Computed values

Crystal	Case	Method	Remark	Shortest bond from adsorbate N to surface In [Å]	Shortest bond from adsorbate Si to surface O [Å]	Shortest hydrogen bond (N-H···O, from the adsorbate's H to the acceptor) [Å]	Largest change in Si-N bond length on adsorption [Å]	Largest change in C-N bond length on adsorption [Å]	Largest change in Si-H bond length on adsorption [Å]
SiH2(NHtBu)2 adsorbed on bare bixbyite In2O3(111)	coverage 0.56 per nm², intact	r2SCAN+rVV10	at best metastable, as a reacted form is lower in r2SCAN+rVV10	2.24	1.73	2.28	0.236	0.029	0.024